Simulation summary

Compound	System	Theory	Remark	Lower bound on log₁₀(r_TiN(100)/r_SiO<sub>2</sub>) at 150 °C	Lower bound on log₁₀(r_TiN(100)/r_SiO<sub>2</sub>) at 250 °C	Lower bound on log₁₀(r_TiN(100)/r_SiO<sub>2</sub>) at 350 °C	Upper bound of the log10 uptake-rate ratio of TiN(100) to SiO<sub>2</sub> at 150 °C	Upper bound of the log10 uptake-rate ratio of TiN(100) to SiO<sub>2</sub> at 250 °C	Upper bound of the log10 uptake-rate ratio of TiN(100) to SiO<sub>2</sub> at 350 °C
bare TiN(100) versus amorphous SiO2 with 4.1 OH per nm²	initial uptake of trimethylindium with no inhibitor, precursor at 10 Pa	transition-state theory on rev-vdW-DF2//r2SCAN+rVV10 (no better than guessing on published processes)	this method missed its lab check on sticking probabilities; first steps on ideal surfaces, not a film's selectivity; one patch of a glass that a learned potential made; the limits are for a further step that takes 1 s or no time; the slab has a lower form; this approach missed its lab check on selectivity	-9.2	-10.4	-9.6	-0.3	-0.6	-0.5